At the a mean-field microkinetic model on r2SCAN+rVV10//rev-vdW-DF2 (worse than guessing on published processes) level, Rh deposition on Rh(111) by thermal ALD with sequential exposures to the amidinate Rh(Me-amd)(CO)2 and to SiH4 (doses: 10 Pa for 2 s then 100 Pa for 10 s, with 5 s purges, Me-amd: N,N'-dimethylacetamidinate) (remark: this model missed its lab check; the model has no sink for the precursor's carbon, so any that stays limits growth; the slab's lower magnetic state isn't used; unlimited, CVD-like growth from an endless supply of gas, with solid Si favoured) shows a net Rh loading per cycle at T = 400 °C of 12 atoms/nm².